DFT results

1. vertical ZrNBr/MoS2 heterostructure of monolayers: r²SCAN+rVV10 with HSE06 band edges CBM of ZrNBr relative to MoS2 -0.245 eV
2. film of Ta2C(01-11) [P-3m1] on InPS4(100) [I-4]: r²SCAN+rVV10 d_min (film–substrate) 2.38 Å, interface dipole (ID) -0.971 eV
3. ScNi2(100) [Fd-3m]/GeO2(10-11) [P3121] stack: r²SCAN+rVV10 with HSE06 band edges (remark: this method failed a lab check: a barrier's change between two metals on one substrate) electron barrier height 0.463 eV, hole barrier height 4.97 eV
4. film of MoC(10-11) [P-6m2] on CaGa2As2(10-14) [R-3m]: r²SCAN+rVV10 d_min (film–substrate) 2.52 Å, interface dipole (ID) 0.485 eV
5. vertical MgBr2/ZrS2 heterostructure of monolayers: r²SCAN+rVV10 adhesion energy 10.9 meV/Å^2, interlayer separation 3.42 Å, interfacial dipole shift -0.0953 eV
6. Bi2Al4O9(100) [Pbam] with an AgGaSe2(110) [I-42d] overlayer: r²SCAN+rVV10 with HSE06 band edges VBM of AgGaSe2 relative to Bi2Al4O9 1.69 eV, CBM of AgGaSe2 relative to Bi2Al4O9 -0.786 eV
7. film of Nd(0001) [P63/mmc] on CaZn2As2(0001) [P-3m1]: r²SCAN+rVV10 (remark: this method failed a lab check: work of separation) interface separation energy 2.12 J m-2
8. film of MgI2(01-11) [P-3m1] on Pr2O2Te(102) [I4/mmm]: r²SCAN+rVV10 interface separation energy 0.556 J m-2, d_min (film–substrate) 1.92 Å, interface dipole (ID) 0.129 eV
9. film of Pt(100) [Fm-3m] on CaSc2O4(100) [Pnma]: r²SCAN+rVV10 d_min (film–substrate) 2.05 Å, interface dipole (ID) 2.54 eV
10. Pm-3m VRh3(100) on Pm-3m Ni3Ge(100): r²SCAN+rVV10 interface separation energy 5.12 J m-2, d_min (film–substrate) 2.32 Å, contact potential -0.204 eV
11. ZnAl2O4(110) [Fd-3m] with a BaTiO3(110) [P4mm] overlayer, fit 2: r²SCAN+rVV10 with HSE06 band edges VBM of BaTiO3 relative to ZnAl2O4 0.292 eV, CBM of BaTiO3 relative to ZnAl2O4 -2.46 eV
12. film of GaP(111)A [F-43m] on GaSe(0001) [P-6m2], fit 2: r²SCAN+rVV10 interface separation energy 0.374 J m-2, d_min (film–substrate) 3.01 Å, interface dipole (ID) 0.445 eV
13. film of V(100) [Im-3m] on Na3AgO2(110) [Ibam]: r²SCAN+rVV10 (remark: this method failed a lab check: work of separation) interface separation energy 1.64 J m-2
14. film of PdCoO2(0001) [R-3m] on W(111) [Im-3m], fit 3: r²SCAN+rVV10 interface separation energy 5.46 J m-2, d_min (film–substrate) 2.39 Å, contact potential 0.0100 eV
15. Ni(100) [Fm-3m]/HfZrO4(001) [P21] [ferroelectric hafnia (100)] stack: r²SCAN+rVV10 with HSE06 band edges (remark: this method failed a lab check: a barrier's change between two metals on one substrate) electron barrier height 1.55 eV, hole barrier height 4.17 eV
16. film of W2B(001) [I4/mcm] on Sr2Sn(001) [Pnma]: r²SCAN+rVV10 d_min (film–substrate) 2.91 Å, interface dipole (ID) 2.86 eV
17. Zn0.75Mg0.25Se/Hg0.3125Mg0.6875S on GaAs(001): HSE06 + SOC CBM of Hg0.3125Mg0.6875S relative to Zn0.75Mg0.25Se -0.541 eV, VBM of Zn0.75Mg0.25Se relative to Hg0.3125Mg0.6875S 0.592 eV, computed band gap of Zn0.75Mg0.25Se 2.54 eV, computed band gap of Hg0.3125Mg0.6875S 2.59 eV
18. HfO2(110) [Fm-3m] with a XeIF7(112) [I4/m] overlayer: r²SCAN+rVV10 with HSE06 band edges VBM of XeIF7 relative to HfO2 -0.840 eV, CBM of XeIF7 relative to HfO2 -1.58 eV
19. film of ScRh3(100) [Pm-3m] on SnSe(010) [Cmcm]: r²SCAN+rVV10 (remark: this method failed a lab check: work of separation) interface separation energy 2.01 J m-2
20. P42/mnm CrO2(101) on Fm-3m Cu(111): r²SCAN+rVV10 interface separation energy 1.94 J m-2, d_min (film–substrate) 1.95 Å, contact potential 0.971 eV
21. film of Al(100) [Fm-3m] on Ba3SnO(100) [Pm-3m], fit 3: r²SCAN+rVV10 interface separation energy 1.41 J m-2, d_min (film–substrate) 3.70 Å, contact potential 1.66 eV
22. P42/mnm MnF2(110) on Fddd RuAl2(111): r²SCAN+rVV10 interface separation energy 1.09 J m-2, d_min (film–substrate) 1.79 Å, interface dipole (ID) 0.314 eV
23. film of CaF2(110) [Fm-3m] on BaSiN2(010) [Cmce]: r²SCAN+rVV10 interface separation energy 0.603 J m-2, d_min (film–substrate) 2.73 Å, interface dipole (ID) 0.799 eV
24. film of ScAuSn(110) [F-43m] on SnTe(110) [Fm-3m]: r²SCAN+rVV10 interface separation energy 1.63 J m-2, d_min (film–substrate) 2.84 Å, interface dipole (ID) -0.0257 eV